PBEsol+DMFT predicts that Fe3Co2 (I4/mmm) has a largest screened d-shell local moment in the paramagnetic phase of 2.369 μ_B and a maximum equal-time d-shell moment of 2.653 μ_B.

PBEsol+DMFT gives dichromium triselenide (Cr2Se3) (P-31c) a largest screened d-shell local moment in the paramagnetic phase of 3.273 μ_B and a maximum equal-time d-shell moment of 3.501 μ_B.